DFT results

sulfur–rhenium neutral-atom pair in isolation, most stable electronic state found, E = 0 for the dissociated atoms
functional: scalar-relativistic MP2
remark: not checked against measurements; lacks spin-orbit coupling, which matters here
interaction energy ΔE$_{int}$ at 1.6 Å: 2.415 eV
interaction energy ΔE$_{int}$ at 1.8 Å: -2.234 eV
interaction energy ΔE$_{int}$ at 2 Å: -3.535 eV

an isolated pair of neutral Ca and Ru atoms, lowest electronic state found, relative to the separate atoms
functional: scalar-relativistic Hartree-Fock
remark: not checked against measurements
interaction energy ΔE$_{int}$ at 1.2 Å: 47.71 eV
interaction energy ΔE$_{int}$ at 1.3 Å: 31.16 eV
interaction energy ΔE$_{int}$ at 1.4 Å: 20.55 eV
interaction energy ΔE$_{int}$ at 1.5 Å: 13.91 eV
interaction energy ΔE$_{int}$ at 1.6 Å: 9.543 eV
interaction energy ΔE$_{int}$ at 1.8 Å: 5.071 eV

an isolated pair of neutral Kr and Tc atoms, lowest electronic state found, relative to the separate atoms
functional: scalar-relativistic CCSD(T)
remark: not checked against measurements
interaction energy ΔE$_{int}$ at 1 Å: 194.1 eV
interaction energy ΔE$_{int}$ at 1.1 Å: 125.4 eV
interaction energy ΔE$_{int}$ at 1.2 Å: 82.28 eV
interaction energy ΔE$_{int}$ at 1.3 Å: 54.80 eV
interaction energy ΔE$_{int}$ at 1.4 Å: 36.68 eV
interaction energy ΔE$_{int}$ at 1.5 Å: 24.72 eV

an isolated pair of neutral Y and Cd atoms, lowest electronic state found, relative to the separate atoms
functional: scalar-relativistic ωB97M-V
remark: not checked against measurements
interaction energy ΔE$_{int}$ at 2.2 Å: 2.911 eV
interaction energy ΔE$_{int}$ at 2.4 Å: 1.480 eV
interaction energy ΔE$_{int}$ at 2.6 Å: 0.633 eV
interaction energy ΔE$_{int}$ at 2.8 Å: 0.199 eV
interaction energy ΔE$_{int}$ at 3 Å: -0.011 eV

calcium–lead neutral-atom pair in isolation, most stable electronic state found, E = 0 for the dissociated atoms
functional: scalar-relativistic ωB97M-V
remark: not checked against measurements; lacks spin-orbit coupling, which matters here
interaction energy ΔE$_{int}$ at 1 Å: 193.9 eV
interaction energy ΔE$_{int}$ at 1.1 Å: 131.2 eV
interaction energy ΔE$_{int}$ at 1.2 Å: 90.05 eV
interaction energy ΔE$_{int}$ at 1.3 Å: 62.30 eV
interaction energy ΔE$_{int}$ at 1.4 Å: 43.25 eV
interaction energy ΔE$_{int}$ at 1.5 Å: 30.10 eV

boron–lead neutral-atom pair in isolation, most stable electronic state found, E = 0 for the dissociated atoms
functional: scalar-relativistic LDA
remark: not checked against measurements; lacks spin-orbit coupling, which matters here
interaction energy ΔE$_{int}$ at 0.8 Å: 139.6 eV
interaction energy ΔE$_{int}$ at 0.9 Å: 86.44 eV
interaction energy ΔE$_{int}$ at 1 Å: 54.54 eV
interaction energy ΔE$_{int}$ at 1.1 Å: 34.59 eV
interaction energy ΔE$_{int}$ at 1.2 Å: 21.66 eV
interaction energy ΔE$_{int}$ at 1.3 Å: 13.09 eV

oxygen–calcium neutral-atom pair in isolation, most stable electronic state found, E = 0 for the dissociated atoms
functional: scalar-relativistic Hartree-Fock
remark: not checked against measurements
interaction energy ΔE$_{int}$ at 1.4 Å: 3.546 eV
interaction energy ΔE$_{int}$ at 1.5 Å: 1.591 eV

magnesium–bismuth neutral-atom pair in isolation, most stable electronic state found, E = 0 for the dissociated atoms
functional: scalar-relativistic CCSD(T)
remark: not checked against measurements; lacks spin-orbit coupling, which matters here
interaction energy ΔE$_{int}$ at 1.6 Å: 13.52 eV
interaction energy ΔE$_{int}$ at 1.8 Å: 6.546 eV
interaction energy ΔE$_{int}$ at 2 Å: 2.931 eV
interaction energy ΔE$_{int}$ at 2.2 Å: 1.135 eV
interaction energy ΔE$_{int}$ at 2.4 Å: 0.354 eV
interaction energy ΔE$_{int}$ at 2.6 Å: -0.016 eV

magnesium–silver neutral-atom pair in isolation, most stable electronic state found, E = 0 for the dissociated atoms
functional: scalar-relativistic MP2
remark: not checked against measurements
interaction energy ΔE$_{int}$ at 1.1 Å: 62.47 eV
interaction energy ΔE$_{int}$ at 1.2 Å: 39.60 eV
interaction energy ΔE$_{int}$ at 1.3 Å: 25.33 eV
interaction energy ΔE$_{int}$ at 1.4 Å: 16.32 eV
interaction energy ΔE$_{int}$ at 1.5 Å: 10.51 eV
interaction energy ΔE$_{int}$ at 1.6 Å: 6.683 eV

an isolated pair of neutral C and Zn atoms, lowest electronic state found, relative to the separate atoms
functional: scalar-relativistic MP2
remark: not checked against measurements
interaction energy ΔE$_{int}$ at 0.4 Å: 736.0 eV
interaction energy ΔE$_{int}$ at 0.45 Å: 529.4 eV
interaction energy ΔE$_{int}$ at 0.5 Å: 377.9 eV
interaction energy ΔE$_{int}$ at 0.6 Å: 200.9 eV
interaction energy ΔE$_{int}$ at 0.7 Å: 114.5 eV
interaction energy ΔE$_{int}$ at 0.8 Å: 68.99 eV

sodium–potassium neutral-atom pair in isolation, most stable electronic state found, E = 0 for the dissociated atoms
functional: scalar-relativistic CCSD(T)
remark: not checked against measurements
interaction energy ΔE$_{int}$ at 2.6 Å: -0.102 eV
interaction energy ΔE$_{int}$ at 2.8 Å: -0.347 eV

an isolated pair of neutral He and Cr atoms, lowest electronic state found, relative to the separate atoms
functional: scalar-relativistic CCSD(T)
remark: not checked against measurements
interaction energy ΔE$_{int}$ at 1.3 Å: 3.462 eV
interaction energy ΔE$_{int}$ at 1.4 Å: 2.413 eV
interaction energy ΔE$_{int}$ at 1.5 Å: 1.650 eV
interaction energy ΔE$_{int}$ at 1.6 Å: 1.170 eV
interaction energy ΔE$_{int}$ at 1.8 Å: 0.661 eV
interaction energy ΔE$_{int}$ at 2 Å: 0.420 eV

manganese–niobium neutral-atom pair in isolation, most stable electronic state found, E = 0 for the dissociated atoms
functional: scalar-relativistic CCSD(T)
remark: not checked against measurements; less sure, as one determinant describes the pair poorly
interaction energy ΔE$_{int}$ at 1.1 Å: 53.54 eV
interaction energy ΔE$_{int}$ at 1.2 Å: 29.53 eV
interaction energy ΔE$_{int}$ at 1.3 Å: 15.16 eV
interaction energy ΔE$_{int}$ at 1.4 Å: 6.762 eV
interaction energy ΔE$_{int}$ at 1.5 Å: 2.263 eV
interaction energy ΔE$_{int}$ at 1.6 Å: 0.260 eV

helium–silicon neutral-atom pair in isolation, most stable electronic state found, E = 0 for the dissociated atoms
functional: scalar-relativistic Hartree-Fock
remark: not checked against measurements
interaction energy ΔE$_{int}$ at 0.05 Å: 5837.3 eV
interaction energy ΔE$_{int}$ at 0.07 Å: 3753.4 eV
interaction energy ΔE$_{int}$ at 0.1 Å: 2259.3 eV
interaction energy ΔE$_{int}$ at 0.125 Å: 1596.8 eV
interaction energy ΔE$_{int}$ at 0.15 Å: 1179.1 eV
interaction energy ΔE$_{int}$ at 0.2 Å: 706.7 eV

barium–platinum neutral-atom pair in isolation, most stable electronic state found, E = 0 for the dissociated atoms
functional: scalar-relativistic r²SCAN
remark: not checked against measurements
interaction energy ΔE$_{int}$ at 0.4 Å: 9085.8 eV
interaction energy ΔE$_{int}$ at 0.45 Å: 6347.7 eV
interaction energy ΔE$_{int}$ at 0.5 Å: 4589.1 eV
interaction energy ΔE$_{int}$ at 0.6 Å: 2546.4 eV
interaction energy ΔE$_{int}$ at 0.7 Å: 1465.0 eV
interaction energy ΔE$_{int}$ at 0.8 Å: 880.2 eV

scandium–arsenic neutral-atom pair in isolation, most stable electronic state found, E = 0 for the dissociated atoms
functional: scalar-relativistic CCSD(T)
remark: not checked against measurements; less sure, as one determinant describes the pair poorly
interaction energy ΔE$_{int}$ at 1.3 Å: 30.88 eV

sulfur–krypton neutral-atom pair in isolation, most stable electronic state found, E = 0 for the dissociated atoms
functional: scalar-relativistic ωB97M-V
remark: not checked against measurements
interaction energy ΔE$_{int}$ at 1.1 Å: 77.95 eV
interaction energy ΔE$_{int}$ at 1.2 Å: 51.06 eV
interaction energy ΔE$_{int}$ at 1.3 Å: 33.16 eV
interaction energy ΔE$_{int}$ at 1.4 Å: 21.40 eV
interaction energy ΔE$_{int}$ at 1.5 Å: 13.75 eV
interaction energy ΔE$_{int}$ at 1.6 Å: 8.804 eV

scandium–xenon neutral-atom pair in isolation, most stable electronic state found, E = 0 for the dissociated atoms
functional: scalar-relativistic PBE0
remark: not checked against measurements
interaction energy ΔE$_{int}$ at 3.25 Å: 0.190 eV
interaction energy ΔE$_{int}$ at 3.5 Å: 0.104 eV
interaction energy ΔE$_{int}$ at 3.75 Å: 0.052 eV

an isolated pair of neutral Hf and Re atoms, lowest electronic state found, relative to the separate atoms
functional: scalar-relativistic PBE0
remark: not checked against measurements
interaction energy ΔE$_{int}$ at 0.45 Å: 7145.4 eV
interaction energy ΔE$_{int}$ at 0.5 Å: 5020.7 eV
interaction energy ΔE$_{int}$ at 0.6 Å: 2543.6 eV
interaction energy ΔE$_{int}$ at 0.7 Å: 1363.0 eV
interaction energy ΔE$_{int}$ at 0.8 Å: 765.9 eV
interaction energy ΔE$_{int}$ at 0.9 Å: 441.1 eV

arsenic–technetium neutral-atom pair in isolation, most stable electronic state found, E = 0 for the dissociated atoms
functional: scalar-relativistic MP2
remark: not checked against measurements; less sure, as one determinant describes the pair poorly
interaction energy ΔE$_{int}$ at 1.2 Å: 64.08 eV

niobium–hafnium neutral-atom pair in isolation, most stable electronic state found, E = 0 for the dissociated atoms
functional: scalar-relativistic Hartree-Fock
remark: not checked against measurements
interaction energy ΔE$_{int}$ at 0.8 Å: 592.3 eV
interaction energy ΔE$_{int}$ at 0.9 Å: 358.4 eV
interaction energy ΔE$_{int}$ at 1 Å: 219.4 eV

rhodium–tantalum neutral-atom pair in isolation, most stable electronic state found, E = 0 for the dissociated atoms
functional: scalar-relativistic Hartree-Fock
remark: not checked against measurements; lacks spin-orbit coupling, which matters here
interaction energy ΔE$_{int}$ at 1.8 Å: 3.481 eV
interaction energy ΔE$_{int}$ at 2 Å: 1.377 eV

lithium–copper neutral-atom pair in isolation, most stable electronic state found, E = 0 for the dissociated atoms
functional: scalar-relativistic Hartree-Fock
remark: not checked against measurements
interaction energy ΔE$_{int}$ at 1.3 Å: 5.097 eV
interaction energy ΔE$_{int}$ at 1.4 Å: 3.611 eV
interaction energy ΔE$_{int}$ at 1.5 Å: 2.539 eV
interaction energy ΔE$_{int}$ at 1.6 Å: 1.746 eV
interaction energy ΔE$_{int}$ at 1.8 Å: 0.709 eV

yttrium–iridium neutral-atom pair in isolation, most stable electronic state found, E = 0 for the dissociated atoms
functional: scalar-relativistic Hartree-Fock
remark: not checked against measurements; lacks spin-orbit coupling, which matters here
interaction energy ΔE$_{int}$ at 1.8 Å: 2.758 eV
interaction energy ΔE$_{int}$ at 2 Å: 0.461 eV